Computed values

Calculations on an O vacancy in the near-interface region of a SiO2/Si3N4 heterostructure (1.5 Å deep in the a-SiO2 layer measured from interface 1, bonded to 2 Si) with TASK (remark: one site in one model; a metastable level in HSE06; the carrier is trapped on other atoms nearby; not converged with the cell's size; the same calculation in HSE06 missed its lab check) yield a Fermi level above the amorphous Si3N4 VBM at which charge states +2 and +1 have equal formation energy of 0.58 eV.